Calculated properties

AM05 predicts that the (010) surface of HfTaCrN3 in Imm2 (8.7 Å film) has an electronic density of states near the Fermi level (within about 0.2 eV) of 0.287 states/eV per atom, a degree of spin polarisation around E_F of -31.83 % and a maximum site-projected spin moment of 2.398 Bohr magnetons.
PBEsol gives the FeCo2Pt3(110) surface in No. 123 (5.6-Å-thick slab) an electronic density of states near the Fermi level (within about 0.2 eV) of 1.392 states/eV per atom, a degree of spin polarisation around E_F of -62.30 % and a maximum site-projected spin moment of 3.160 Bohr magnetons.